Computed values

When an Au dopant on a Pd site (AuPd) (next to 6 Pd, 1 Pt and 5 Sb) in monoclinic PtPd3Sb in C2/m (on 1 of 18 sublattice sites) is calculated with BEEF-vdW, the density of states within about 0.4 eV of the Fermi level is 0.622 states/eV per atom.

When monoclinic Hf8C3N4 in C2/m is calculated with r²SCAN+SOC, the density of states within about 0.4 eV of the Fermi level is 0.231 states/eV per atom.

When a neutral In-on-Au antisite (site 2 of 6) in Au12AgIn3 in Amm2 (32-atom cell) is calculated with r²SCAN+SOC, the density of states within about 0.4 eV of the Fermi level is 0.293 states/eV per atom.

When tetragonal CaAg2Ge2 in I4/mmm is calculated with r2SCAN meta-GGA, the density of states within about 0.4 eV of the Fermi level is 0.304 states/eV per atom.

When PbSnRu2O6 in R3 is calculated with HSE06 hybrid DFT, the density of states within about 0.4 eV of the Fermi level is 0.029 states/eV per atom, the spin polarisation near the Fermi level is -87.45 % and the largest spin moment on one atom is 1.166 μB.

We ran DFT (PBEsol) on PtPd4Cu3 in Pmma and found that its density of states within about 0.4 eV of the Fermi level is 0.936 states/eV per atom.

When a neutral La-site vacancy (VLa) (10-fold site) in tetragonal La8Ge5Bi in I-4 (28-site supercell) is calculated with TASK (remark: doubtful: the average over energy may be far from the value at the Fermi level itself, and can even change the other way), the density of states within about 0.4 eV of the Fermi level is 0.391 states/eV per atom.

When Sc substituting for Y (next to 12 Ni and 4 Y) in Y3Ni8Ag in R3m (1 in 9) is calculated with r²SCAN+SOC, the density of states within about 0.4 eV of the Fermi level is 0.810 states/eV per atom.